B5N2P2Sb (R3m, No. 160) | PET-OMat-S (machine-learned potential) | lowest ω_opt(Γ) (< 0 if imaginary) 90.33 cm^-1
CuInO6Si2 (R32, No. 155) | r2SCAN | density of states within about 0.2 eV of the Fermi energy 0.369 states/eV per atom
calcium ruthenium nickel oxide (CaRuNiO6) (P312, No. 149) | HSE06 | near-E_F spin polarization 100 % | maximum atom-resolved spin moment 1.275 μ_B
Bi5Ga5InP (Pmm2, No. 25) | PET-OMat-S (machine-learned potential) (remark: without LO-TO splitting) | ω_max(Γ) 253 cm^-1